Calculated properties

Fe2Ba2OSe2Cl2 in I4/mmm, tetragonal | r2SCAN | theoretical density: 5.211 g/cm3 | nearest-neighbor distance averaged over all atoms: 2.686 angstrom | a-axis lattice constant: 4.375 angstrom | unit-cell edge length c: 21.02 angstrom | average of the 8 shortest interatomic distances from the Cl site: 3.055 angstrom
Sr2La2CuAgO8 in Amm2 | BEEF-vdW (remark: doubtful: it includes the strain energy of another functional's geometry) | ΔH_f: -2.16 eV per atom